Computed values

We ran LDA on r²SCAN+rVV10 geometries on a c-HfO$_2$ (100) slab in vacuum (Fm-3m, 4 cation layers) (bare surfaces) (remark: not checked against measurements; the film left that phase as it relaxed, and what it became depends on the search) and found that its slab energy in excess of the bulk crystal divided by the total area of both surfaces is 1.510 J m-2, its E$_{rel}$ (reference: bulk monoclinic P21/c) is 764.4 meV per cation and its absolute vacuum-level difference between the two surfaces is 0.00 eV.